Computed values

Compound	Symmetry	Case	Method	Result
Zn5Pd4Zr	P4/mmm, #123	neutral Pd vacancy (next to 5 Pd, 8 Zn and 1 Zr), supercell size: 40 atoms	DFT-PBEsol	electronic density of states near the Fermi level (within about 0.4 eV) 0.448 states/eV per atom
ZnLa2Ca	P4/mmm, #123	neutral native La interstitial, supercell size: 32 atoms	r²SCAN+D3(BJ)	electronic density of states near the Fermi level (within about 0.4 eV) 1.068 states/eV per atom
Ta2MnSe4	P-1	-	DFT-PBEsol	electronic density of states near the Fermi level (within about 0.4 eV) 0.394 states/eV per atom; largest atomic spin magnetic moment 3.871 μB
Z-phase CrNbN	-	In-on-Cr substitution, 1 out of 8	DFT (r2SCAN)	electronic density of states near the Fermi level (within about 0.4 eV) 0.429 states/eV per atom